DFT results

Compound, Space group, Method, Result
TaVRhIr, I4̄m2, DFT (r2SCAN), mean Bader charge (Ta) 1.36 e; mean Bader charge (V) 1.09 e; mean Bader charge (Rh) -0.93 e; mean Bader charge (Ir) -1.52 e
Ca₃Cu₂Ga₄, C2/m, DFT (r2SCAN), width of hyperbolic range 0.00 eV; mean interband ε2 from 800 to 2500 nm 33
C15H14F2N2O, P21212, r²SCAN+rVV10, hole mass (along c) 3.3 m_e; hole mass (along a) 19 m_e
PrPdCd, P-62m, DFT (r2SCAN), formation energy -0.70 eV/atom
Ca4Cu5P6, Cmcm, hybrid DFT (HSE06), calculated band gap 0.00 eV
Cs₂AuH, Cmcm, r²SCAN+rVV10, bulk modulus 13 GPa
CaY5Zn4, P4/mmm, DFT (r2SCAN), field gradient Vzz (Ca) -0.97 ×10²¹ V/m²; field gradient's asymmetry (Ca) 0.00; quadrupole coupling size (Ca) 0.954 MHz; highest NQR line (Ca) 0.204 MHz
Gd₄IrIn, F4̄3m, DFT (r2SCAN), net spin moment (with spin-orbit coupling) 3.48 μB per formula unit
C₁₂H₁₈S₆, R3̄, r²SCAN+rVV10, nearest neighbours (C–H) 1.09 Å; nearest neighbours (H–S) 1.36 Å; nearest neighbours (C–C) 1.40 Å
In₂Bi, I4/mmm, r²SCAN+rVV10, states at the Fermi level 0.49 per eV per atom
La₅CuGa₄, P4/mmm, DFT (r2SCAN), unscreened plasma energy of free electrons 3.21 eV; least unscreened plasma energy over polarisations 2.75 eV; lowest plasmon 11.65 eV; plasmonic quality −ε1/ε2 at 633 nm 0.21; sunlight absorbed by an opaque piece 38 %; daylight through a 10 nm film 19 %
LiAc2TaS6, R-3, DFT (r2SCAN), field gradient Vzz (Li) 0.00 ×10²¹ V/m²; field gradient Vzz (Ac) 15.3 ×10²¹ V/m²; field gradient's asymmetry (Ac) 0.00; field gradient Vzz (Ta) 4.41 ×10²¹ V/m²; field gradient's asymmetry (Ta) 0.00; quadrupole coupling size (Ta) 338 MHz
Ca₂Au₂Sb, Immm, r²SCAN+rVV10, plasma frequency 4.65 eV; rms Fermi velocity 7.05 ×10⁵ m/s; resistivity times mean free path 18.0 ×10⁻¹⁶ Ω m²; lowest plasma frequency 3.29 eV; highest plasma frequency 5.81 eV; resistivity times mean free path along best axis 13.0 ×10⁻¹⁶ Ω m²
RbCu₂ThCl₈, P1̄, hybrid DFT (HSE06), calculated band gap 0.88 eV
CrMn2Ru, P4/mmm, DFT (r2SCAN), states at the Fermi level per eV per atom of its element (Cr 3d) 0.20; states at the Fermi level per eV per atom of its element (Mn 3d) 0.12; states at the Fermi level per eV per atom of its element (Ru 4d) 0.41
CoGaSn, I4/mmm, DFT (r2SCAN), bulk modulus 107 GPa
RuMo2Te4, P-1, r²SCAN+rVV10, volume 25.2 Å³/atom
WFeNi₁₄, P4/mmm, DFT (r2SCAN), mean Bader basin volume (W) 13.2 Å³; mean Bader basin volume (Fe) 9.9 Å³; mean Bader basin volume (Ni) 10.8 Å³
YScZn, I4mm, DFT (r2SCAN), reflectance (450 nm) 49 %; reflectance (550 nm) 51 %; reflectance (633 nm) 50 %; reflectance (650 nm) 50 %
Ca2Ir2GaAl3, Cm, DFT (r2SCAN), absorption of a small sphere in water (400 to 700 nm) 25 μm²/μm³; absorption of a small sphere in water (700 to 1350 nm) 6.1 μm²/μm³
CsK2TiBr6, P1, hybrid DFT (HSE06), calculated least direct gap 2.67 eV
YSc2RhIn3Ge2, Amm2, DFT (r2SCAN), interband ε2 (0.5 eV) 15; interband ε2 (0.75 eV) 8.3; interband ε2 (1 eV) 16; interband ε2 (1.25 eV) 20; interband ε2 (1.5 eV) 23; interband ε2 (2 eV) 20
Ti5AlTe2, I4/mcm, DFT (r2SCAN), calculated band gap with spin-orbit coupling 0.00 eV
Ca₂Rh₅InSi₂, P4/mbm, DFT (r2SCAN), absorption of a small sphere in water (400 to 700 nm) 20 μm²/μm³; absorption of a small sphere in water (700 to 1350 nm) 5.4 μm²/μm³